Computed values

Calculations on a tungsten-on-gallium substitution (WGa) in InGaZnO4 in P2/m (Ga and Zn ordered in rows, charge +1, spin 1, about Cs symmetry, nucleus: In with 6 O at 2.14 to 2.23 Å, 3.69 Å from the atom with the most spin, mean of 2 alike) with HSE06 hybrid DFT (remark: the isotropic part lacks core polarization) yield an isotropic ¹¹⁵In hyperfine coupling a of 76.0 MHz and an axial ¹¹⁵In hyperfine coupling b (A∥ = a + 2b) of 1.98 MHz. With PBEsol on HSE06 geometries, we obtain for a cobalt-on-indium substitution (CoIn) in bixbyite In2O3 in Ia-3 (charge -1, spin 3/2, on the In site with 6 O at a mean 2.19 Å, about C2 symmetry, nucleus: In with 6 O at 2.15 to 2.24 Å, 3.32 Å from the atom with the most spin, mean of 2 alike) (remark: rough, as it's sensitive to the k-mesh; the isotropic part lacks core polarization) an isotropic ¹¹⁵In hyperfine coupling a of -0.50 MHz and an axial ¹¹⁵In hyperfine coupling b (A∥ = a + 2b) of 0.39 MHz. Calculations on Se on P's site next to a vacancy of In in zinc-blende InP in F-43m (charge -1, spin 1/2, about Cs symmetry, nucleus: In with 4 P at 2.54 to 2.57 Å, 2.55 Å from the atom with the most spin, mean of 2 alike) with PBEsol on HSE06 geometries (remark: the isotropic part lacks core polarization) yield an isotropic ¹¹⁵In hyperfine coupling a of -70.2 MHz and an axial ¹¹⁵In hyperfine coupling b (A∥ = a + 2b) of -1.70 MHz. With PBEsol on HSE06 geometries, we obtain for In on Si's site next to Se on Si's site in diamond cubic Si in Fd-3m (charge 0, spin 1/2, about C3v symmetry, nucleus: In with 3 Si at 2.51 Å and 1 Se at 2.74 Å, part of the defect, 4.12 Å from the atom with the most spin) (remark: probably depends on the cell's size; the isotropic part lacks core polarization) an isotropic ¹¹⁵In hyperfine coupling a of 17.8 MHz and an axial ¹¹⁵In hyperfine coupling b (A∥ = a + 2b) of 6.71 MHz.